{"formula": "In1 Mo2 Ti1", "sg": "#36", "xc": "r²SCAN", "ρ [g cm⁻³]": 8.29, "decomposition energy (negative if stable) [meV/atom]": 46, "energy of cohesion [eV/atom]": 4.73, "density of states at the Fermi level [per eV per atom]": 0.53}
{"formula": "CdFe4V2O12", "sg": "Cmce", "xc": "r2SCAN+U", "ρ [g cm⁻³]": 4.51, "decomposition energy (negative if stable) [meV/atom]": 66}
{"formula": "Bi3 Cu3 Si2", "sg": "#162", "xc": "r2SCAN+rVV10", "ρ [g cm⁻³]": 8.58, "decomposition energy (negative if stable) [meV/atom]": 380, "energy of cohesion [eV/atom]": 3.37, "density of states at the Fermi level [per eV per atom]": 0.36}
{"formula": "Cu4HgSi2Te7", "sg": "C2", "xc": "r2SCAN+rVV10", "ρ [g cm⁻³]": 6.23, "decomposition energy (negative if stable) [meV/atom]": 11, "energy of cohesion [eV/atom]": 3.27}
{"formula": "RuIrO5", "sg": "P-1", "xc": "r2SCAN+rVV10", "ρ [g cm⁻³]": 8.47, "decomposition energy (negative if stable) [meV/atom]": 46, "energy of cohesion [eV/atom]": 5.00, "density of states at the Fermi level [per eV per atom]": 0.32}
{"formula": "Cu3As", "sg": "Cmcm", "case": "no spin", "xc": "r2SCAN+rVV10", "ρ [g cm⁻³]": 8.43, "energy of cohesion [eV/atom]": 3.85, "density of states at the Fermi level [per eV per atom]": 0.356, "lab value": "Cu3As (hexagonal): density 8 g/cm³"}
{"formula": "Al1 Ga2 In1 O6", "sg": "#146", "xc": "r²SCAN", "ρ [g cm⁻³]": 6.26, "decomposition energy (negative if stable) [meV/atom]": 57, "energy of cohesion [eV/atom]": 5.15}
{"formula": "In3 Li1", "sg": "#62", "xc": "r²SCAN", "ρ [g cm⁻³]": 5.84, "decomposition energy (negative if stable) [meV/atom]": 45, "energy of cohesion [eV/atom]": 2.35, "density of states at the Fermi level [per eV per atom]": 0.33}
{"formula": "Cr1 Nb1 Ru1 Se6", "sg": "#8", "xc": "r2SCAN+rVV10", "ρ [g cm⁻³]": 6.34, "decomposition energy (negative if stable) [meV/atom]": 84, "energy of cohesion [eV/atom]": 4.39, "density of states at the Fermi level [per eV per atom]": 0.43}
{"formula": "Gd1 O4 Ru1", "sg": "#7", "xc": "r²SCAN", "ρ [g cm⁻³]": 7.28, "decomposition energy (negative if stable) [meV/atom]": 61, "energy of cohesion [eV/atom]": 5.80}
{"formula": "LaCmAu2", "sg": "Pnma", "xc": "r²SCAN", "ρ [g cm⁻³]": 12.27, "decomposition energy (negative if stable) [meV/atom]": 7, "energy of cohesion [eV/atom]": 4.49, "density of states at the Fermi level [per eV per atom]": 0.64}
{"formula": "Co9H5", "sg": "I4/mmm", "xc": "r²SCAN", "ρ [g cm⁻³]": 8.46, "decomposition energy (negative if stable) [meV/atom]": 104, "energy of cohesion [eV/atom]": 3.77, "density of states at the Fermi level [per eV per atom]": 0.57}
{"formula": "Ba2 Sb4 Ti3", "sg": "#72", "xc": "r²SCAN", "ρ [g cm⁻³]": 5.32, "decomposition energy (negative if stable) [meV/atom]": 96, "energy of cohesion [eV/atom]": 3.92, "density of states at the Fermi level [per eV per atom]": 0.19}
{"formula": "Al1 Ni3 Sn1", "sg": "#10", "xc": "r²SCAN", "ρ [g cm⁻³]": 8.04, "decomposition energy (negative if stable) [meV/atom]": 30, "energy of cohesion [eV/atom]": 4.53, "density of states at the Fermi level [per eV per atom]": 0.52}
{"formula": "Co3 O5 Te1", "sg": "#2", "xc": "r2SCAN+U+rVV10", "ρ [g cm⁻³]": 5.71, "decomposition energy (negative if stable) [meV/atom]": 89}
{"formula": "B1 Er1 Fe4", "sg": "#191", "xc": "r²SCAN", "ρ [g cm⁻³]": 8.64, "decomposition energy (negative if stable) [meV/atom]": 6, "density of states at the Fermi level [per eV per atom]": 0.38}
{"formula": "C1 O4 Zr1", "sg": "#5", "xc": "r2SCAN+rVV10", "ρ [g cm⁻³]": 3.79, "decomposition energy (negative if stable) [meV/atom]": 47, "energy of cohesion [eV/atom]": 6.73}
{"formula": "BaTi2PdAs4", "sg": "Cmcm", "xc": "r²SCAN", "ρ [g cm⁻³]": 6.20, "decomposition energy (negative if stable) [meV/atom]": 63, "energy of cohesion [eV/atom]": 4.30, "density of states at the Fermi level [per eV per atom]": 0.36}
{"formula": "Nb6Mn6BeGe5", "sg": "P-62m", "xc": "r2SCAN+rVV10", "ρ [g cm⁻³]": 7.80, "energy of cohesion [eV/atom]": 5.19, "density of states at the Fermi level [per eV per atom]": 0.216}
{"formula": "Mo1 O4 Sr2", "sg": "#139", "xc": "r2SCAN+U", "ρ [g cm⁻³]": 5.54, "decomposition energy (negative if stable) [meV/atom]": -1}
{"formula": "Ge5 Mn6 Si1 Ta3 Ti3", "sg": "#189", "xc": "r²SCAN", "ρ [g cm⁻³]": 8.70, "decomposition energy (negative if stable) [meV/atom]": 25, "energy of cohesion [eV/atom]": 5.00}
{"formula": "Al1 Sb4 Y3", "sg": "#38", "xc": "r2SCAN+rVV10", "ρ [g cm⁻³]": 5.36, "decomposition energy (negative if stable) [meV/atom]": 171, "energy of cohesion [eV/atom]": 4.44, "density of states at the Fermi level [per eV per atom]": 0.22}
{"formula": "AlSn3Sb3", "sg": "P3m1", "xc": "r2SCAN+rVV10", "ρ [g cm⁻³]": 6.12, "decomposition energy (negative if stable) [meV/atom]": 16, "energy of cohesion [eV/atom]": 3.28, "density of states at the Fermi level [per eV per atom]": 0.26}
{"formula": "Cd3 Te4 Tl2", "sg": "#72", "xc": "r2SCAN+rVV10", "ρ [g cm⁻³]": 6.93, "decomposition energy (negative if stable) [meV/atom]": 60, "energy of cohesion [eV/atom]": 2.48}
{"formula": "Bi2MnSnS6", "sg": "C2/m", "xc": "r2SCAN+rVV10", "ρ [g cm⁻³]": 5.93, "decomposition energy (negative if stable) [meV/atom]": 17, "energy of cohesion [eV/atom]": 3.64}
{"formula": "InOF", "sg": "Pmmn", "xc": "r2SCAN+rVV10", "ρ [g cm⁻³]": 6.51, "decomposition energy (negative if stable) [meV/atom]": 70, "energy of cohesion [eV/atom]": 4.41, "lab value": "InOF (Fddd): density 6.6 g/cm³"}
{"formula": "In1 Sb2 Sc1", "sg": "#7", "case": "non-spin-polarized", "xc": "r2SCAN+rVV10", "ρ [g cm⁻³]": 5.70, "energy of cohesion [eV/atom]": 3.73, "density of states at the Fermi level [per eV per atom]": 0.144}
{"formula": "YThMn4Ge4", "sg": "P4/mmm", "xc": "r²SCAN", "ρ [g cm⁻³]": 7.47, "decomposition energy (negative if stable) [meV/atom]": 0, "energy of cohesion [eV/atom]": 4.44, "density of states at the Fermi level [per eV per atom]": 0.40}
{"formula": "Au4 O4 Zr1", "sg": "#1", "xc": "r²SCAN", "ρ [g cm⁻³]": 12.07, "decomposition energy (negative if stable) [meV/atom]": 64, "energy of cohesion [eV/atom]": 4.65, "density of states at the Fermi level [per eV per atom]": 0.12}
{"formula": "Al2 F4 Se1", "sg": "#12", "xc": "r2SCAN+rVV10", "ρ [g cm⁻³]": 3.32, "decomposition energy (negative if stable) [meV/atom]": 40, "energy of cohesion [eV/atom]": 5.14}
{"formula": "Al1 S3 Ti1", "sg": "#155", "case": "non-spin-polarized", "xc": "r2SCAN+rVV10", "ρ [g cm⁻³]": 3.22, "energy of cohesion [eV/atom]": 4.92, "density of states at the Fermi level [per eV per atom]": 0.35}
{"formula": "K1 Sb1 Sr1", "sg": "#129", "xc": "r2SCAN+rVV10", "ρ [g cm⁻³]": 3.18, "decomposition energy (negative if stable) [meV/atom]": 65, "energy of cohesion [eV/atom]": 2.81}